Computed values

With r²SCAN with HSE06 band edges, we obtain for Tb on Mg's site in MgGeTeO6 (P-31c) (in equilibrium with the phases into which the crystal would decompose) (remark: further charges may be stable) a formation energy with Fermi level at valence band top (charge +1) of -2.21 eV and a formation energy with Fermi level at valence band top (charge -1) of 7.16 eV. Calculations on phosphorus replacing nitrogen (PN) in C4H5AgN2 (P21/c, #14) (site 4e at 0.34 0.75 0.36, in equilibrium with the phases into which the crystal would decompose) with r²SCAN+rVV10 with HSE06 band edges (remark: further charges may be stable) yield a formation energy with Fermi level at valence band top (charge +1) of 2.62 eV and a formation energy with Fermi level at valence band top (charge 0) of 2.33 eV. Calculations on Sr-site La in Sr$_2$GaTaO$_6$ (strontium gallium tantalate) (I4/m, No. 87) (in the growth that favours it most) with r²SCAN with HSE06 band edges (remark: further charges may be stable) yield a formation energy with Fermi level at valence band top (charge +1) of -3.45 eV, a formation energy with Fermi level at valence band top (charge 0) of 1.42 eV and a formation energy with Fermi level at valence band top (charge -1) of 7.30 eV. With r²SCAN with HSE06 band edges, we obtain for a H interstitial defect in walstromite (BaCa$_2$Si$_3$O$_9$) (in the growth that favours it most) a formation energy with Fermi level at valence band top (charge +1) of -1.80 eV and a formation energy with Fermi level at valence band top (charge -1) of 6.57 eV. Calculations on Li-site Tb in Li$_3$SbO$_4$ (lithium orthoantimonate) (P2/c, No. 13) (site 2e at 0 0.07 0.25, in the growth that favours it most) with r²SCAN with HSE06 band edges yield a formation energy with Fermi level at valence band top (charge +2) of -4.98 eV and a formation energy with Fermi level at valence band top (charge 0) of 3.68 eV. With r²SCAN with HSE06 band edges, we obtain for an O vacancy defect in K$_6$Si$_2$O$_7$ (P2$_1$/c, No. 14) (site 4e at 0.43 0.66 0.63, in the growth that favours it most) (remark: further charges may be stable) a formation energy with Fermi level at valence band top (charge +2) of -4.79 eV, a formation energy with Fermi level at valence band top (charge +1) of -1.65 eV and a formation energy with Fermi level at valence band top (charge 0) of 1.10 eV. Calculations on a Se-on-S antisite in Sc$_2$SeS$_2$ (Immm, No. 71) (in the growth that favours it most) with r²SCAN with HSE06 band edges yield a formation energy with Fermi level at valence band top (charge +2) of 0.69 eV and a formation energy with Fermi level at valence band top (charge 0) of 0.06 eV. Calculations on S-site N in P$_2$TeS$_6$ (R3, No. 146) (site 9b at -0.01 0.31 0.97, in the growth that favours it most) with r²SCAN+rVV10 with HSE06 band edges (remark: further charges may be stable) yield a formation energy with Fermi level at valence band top (charge +1) of 3.08 eV and a formation energy with Fermi level at valence band top (charge -1) of 2.86 eV.